Computed values

Task: estimate the r2SCAN+rVV10//rev-vdW-DF2 result for the reaction Mo(PhEt)2* → Mo(cyclo[C(CHCH3)CHCHCHCHCH])(PhEt)* + H* on Mo(110) precovered with 9.1 CO per nm² (1.75 nm² cell, PhEt: ethylbenzene) (remark: the same calculation in rev-vdW-DF2 missed its lab check on clean surfaces' barriers; includes a transfer of charge that depends on the cell, and is probably overstated).
Answer: intrinsic activation energy of the surface step, from the adsorbed reactant 0.61 eV

Task: estimate the optB88-vdW//rev-vdW-DF2 result for the decomposition of SiH3Cl* to SiH2Cl* + H* over silicon-terminated tetragonal WSi2(112) with preadsorbed bromine (6.4 atoms/nm²) (surface cell area 1.24 nm²) (remark: the same calculation in rev-vdW-DF2 missed its lab check on clean surfaces' barriers; the surface itself rearranges; the layer has a lower arrangement that the search missed; the layer rearranges into a higher form than its reference, and a lower one may exist).
Answer: intrinsic activation energy of the surface step, from the adsorbed reactant 1.34 eV

Task: estimate the RPBE//rev-vdW-DF2 result for the elementary step SiH2I2* → SiH2I* + I* on NiSi2(111) (Si termination) with CH2CHCH2 pre-adsorbed at 5.2 per nm² (surface cell area 1.15 nm²) (remark: the surface itself rearranges; the layer has a lower arrangement that the search missed; the barrier may be too high, as the path starts above the reactants' lowest state; the layer rearranges into a higher form than its reference, and a lower one may exist; the search may have missed a lower arrangement of the layer; only an estimate, as no saddle converged; the reactant is unbound in this method, so this means little).
Answer: intrinsic activation energy of the surface step, from the adsorbed reactant 2.71 eV

Q: What does r2SCAN+rVV10//rev-vdW-DF2 give for surface decomposition of AlHCl2* to AlCl2* + H* on the Al termination of NiAl(100) (remark: the same calculation in rev-vdW-DF2 missed its lab check)?
A: The intrinsic activation energy of the surface step, from the adsorbed reactant is 0.45 eV and the E_TS relative to the gas-phase reactant is -2.32 eV.